DFT results

According to r2SCAN (CP2K, on a learned potential's structure, f shell: True, mesh ang: 28, transmission mesh ang: 130), the Ru (21-30) GB decorated with C on the dilated substitutional site has a resistance-area product of 0.979 fΩ m².